r²SCAN+rVV10 gives the reaction H2O(g) → OH* + H* (dissociative adsorption; OH goes to the Ga atom and H to the P atom) at two bonded surface atoms (bare Ga and bare P) on clean (110) surface of GaP (1.25 nm² supercell) a O-Ga distance at the transition state (a bond that the reaction forms) of 1.93 Å, a H-P distance at the transition state (a bond that the reaction forms) of 1.58 Å, a O-H distance at the transition state (a bond that the reaction breaks) of 1.49 Å and a lower bound on the transition state's imaginary frequency of 1063 cm-1.